First-principles data

| formula | symmetry | method | bulk modulus B [GPa] |
|---|---|---|---|
| tetragonal CdIn2GeAs4 | #111 | r2SCAN+rVV10 | 61 |
| MgTcB4 | Cmmm | r2SCAN meta-GGA | 215 |
| monoclinic Cs3MnI6 | #14 | r2SCAN+U+rVV10 | 10 |
| Hf3CN | R3m | r2SCAN meta-GGA | 195 |